Simulation summary

At the ωB97M-V//ωB97X-D3(BJ) level, gaseous NiH(iPr-amd) (name: (N,N'-diisopropylacetamidinato)hydridonickel) shows a contribution of nickel 3d atomic orbitals to the molecular orbital holding the excess electron in the relaxed anion of 87 %, a contribution of nickel 4s atomic orbitals to the molecular orbital holding the excess electron in the relaxed anion of 9 % and a root-mean-square radius of the excess electron's orbital at the optimized anion geometry of 1.0 angstrom.